DFT results

## NiAgAu (P4/nmm)
DFT (r2SCAN) results
DOS at E$_{F}$: 0.62 per eV per atom

## Sc$_{4}$GeSe$_{3}$ (Cmmm)
DFT (r2SCAN) results
DOS at E$_{F}$: 0.40 per eV per atom

## SrIrSb$_{2}$ (Cmcm)
r²SCAN+rVV10 results
DOS at E$_{F}$: 0.40 per eV per atom

## Hg$_{2}$Cl$_{5}$ (C2/c)
r²SCAN+rVV10 results
DOS at E$_{F}$: 0.11 per eV per atom

## Ca$_{3}$Rh$_{4}$Ge$_{13}$ (Pm-3n)
DFT (r2SCAN) results
DOS at E$_{F}$: 0.38 per eV per atom

## Sc$_{4}$RhPdCu$_{2}$ (R-3m)
DFT (r2SCAN) results
DOS at E$_{F}$: 0.58 per eV per atom

## Ba$_{2}$ZnSn$_{2}$ (C2/m)
DFT (r2SCAN) results
DOS at E$_{F}$: 0.053 per eV per atom

## Sc4Ru2PdSn (R-3m)
DFT (r2SCAN) results
DOS at E$_{F}$: 0.51 per eV per atom